Calculated properties

| compound | symmetry | case | method | result |
|---|---|---|---|---|
| Zn6Te5Se | Cm | - | Stillinger-Weber (force field) | compression modulus 60 GPa |
| strontium scandate | Cmcm | - | r2SCANh | calculated band gap 4.21 eV |
| RbTlCuAuI4 | C2 | +1% uniaxial strain along [100] | HSE12s | softest optical mode frequency at q = 0 (negative if unstable) 19.44 cm⁻¹ |
| La2CaAl | P4/mmm | - | PBEsol+SOC | mean density of states in a window of roughly ±0.2 eV centred on E_F 1.568 states/eV per atom; avg. Fermi velocity v_F 2.262 10⁵ m/s |